Rb₃LiTh₂S₆ (C2/m) by r²SCAN+rVV10 => hole mass (along b) 2.3 m_e, hole mass (at 3° from a) 2.3 m_e, hole mass (at 3° from the normal to the ab plane) 8.4 m_e
RbSbSeO₆ (P312) by r2SCAN => hole mass (in the ab plane) 14 m_e, hole mass (along c) 36 m_e